| formula | case | theory | remark | binding energy of the Mo 3d5/2 photoemission line (zero at the Fermi level, calibrated using one measured line) [eV] | ΔBE(Mo 3d5/2) vs. the substrate peak [eV] | initial-state component of the Mo 3d5/2 binding energy shift with respect to the substrate line [eV] | relaxation contribution to the Mo 3d5/2 chemical shift with respect to the substrate peak [eV] |
|---|---|---|---|---|---|---|---|
| clean Mo(110) surface | surface Mo atom (bonded to 10 Mo, and to N of the adsorbate; 0.2 Å above the adsorbate-free surface's top heavy atom; one of 3 alike) beside intact adsorbed Zr(NEtMe)4, 0.65 nm⁻² coverage | r2SCAN ΔSCF on r2SCAN+rVV10 geometries | its lab check passed, but had no case like this | 227.78 | -0.12 | 0.00 | -0.12 |